Formula & Space group & Theory & Remark & Result \\
\hline
AuGaHf$_{4}$ & I422 & PET-MAD-S 1.6 (machine-learned potential) & without LO-TO splitting & highest-frequency Γ mode without LO–TO splitting 236 cm^-1 \\
ZrTiCoPd & P4mm & hybrid DFT (HSE06) & - & atomic volume 15.4 Å3/atom \\
RbAg2H2F & I4/mmm & DFT (r2SCAN) & - & CBM effective mass 0.54 m0 \\
PdPtSb$_{2}$ & P$\bar{3}$m1 & HISS & - & atomic volume 20.3 Å3/atom \\